DFT results

Mg2SnSiN4 (space group Aem2) by GGA-PBEsol (remark: doubtful) => m_h* (harmonic average over directions) 0.902 m_0
Cu3AgCl4 (space group P-43m) by GFN1-xTB (tight binding) => incompressibility 55 GPa